DFT results

Formula  Symmetry  Theory  Result
GaAuCu2Se4  I-42m, No. 121  r²SCAN  plasma frequency 3.25 eV; rms Fermi velocity 3.36 ×10⁵ m/s; resistivity times mean free path 18.4 ×10⁻¹⁶ Ω m²; lowest plasma frequency 3.23 eV; highest plasma frequency 3.30 eV; resistivity times mean free path along best axis 18.4 ×10⁻¹⁶ Ω m²
Y2YbSe4  Pnma, No. 62  r2SCAN+rVV10  volume 26.1 Å³ per atom